transition-state theory on r2SCAN+rVV10 run on amorphous SiO2 film surface with an areal OH density of 4.1/nm², reaction O-H* + CoCp2 → O-Co(C5H5)* + CpH (CoCp2 = bis(cyclopentadienyl)cobalt) at a full inhibitor layer of (dimethylamino)trimethylsilane (bound by SiMe3(NMe2) + H* → SiC3H9* + C2H7N; 2.8 per nm²), less one molecule per cell,, cell footprint 1.45 nm², gas pressure set to 10 Pa (remark: not checked against measurements; one patch of a glass that a learned potential made; the slab has a lower form; with estimated vibrations) finished: log10 of the site-normalised net rate (s⁻¹) at 150 °C, parallel reactions not considered = -10.8, log10 of the site-normalised net rate (s⁻¹) at 250 °C, parallel reactions not considered = -9.0, log10 of the site-normalised net rate (s⁻¹) at 350 °C, parallel reactions not considered = -7.8